r2SCAN predicts that FeO(OH) (Fdd2) has a net spin moment of 0.00 μB per atom. r2SCAN gives rhombohedral AuCrS₂ (R3̄m) a net spin moment of 0.00 μB per atom. PBE predicts that La3Sn5 (Cmcm) has a net spin moment of 0.00 μB per atom. PBEsol predicts that TiTaRe (I4mm) has a net spin moment of 0.00 μB per atom. r2SCAN predicts that Ir$_{2}$MnAl (Cmcm) has a net spin moment of 0.00 μB per atom. r2SCAN+U gives orthorhombic CrTiF₆ (Imma) a net spin moment of 0.50 μB per atom. r2SCAN gives NiPdO$_{2}$ (P6$_{3}$/mmc) (remark: the magnetic order is undecided) a net spin moment of 0.00 μB per atom. r2SCAN+rVV10 predicts that As$_{2}$SeS$_{2}$ (P2$_{1}$/c) has a net spin moment of 0.00 μB per atom. r2SCAN gives LiMnSi2O6 (C2/c) a net spin moment of 0.00 μB per atom. r2SCAN gives LiLaMnTe$_{3}$ (Cmcm) a net spin moment of 0.00 μB per atom. PBE predicts that LaPd$_{2}$Zn (Cmcm) has a net spin moment of 0.00 μB per atom. r2SCAN predicts that Ba3UO6 (R-3) has a net spin moment of 0.00 μB per atom. r2SCAN predicts that Mn3Ni8Al5 (Pm-3m) has a net spin moment of 0.88 μB per atom. r2SCAN+U gives LiNi$_{2}$O$_{4}$ (P2/m) a net spin moment of 0.14 μB per atom. r2SCAN predicts that Y$_{13}$Ni$_{2}$Al$_{3}$ (Immm) has a net spin moment of 0.00 μB per atom. r2SCAN gives KCuNiO$_{3}$ (P4$_{1}$22) a net spin moment of 0.00 μB per atom.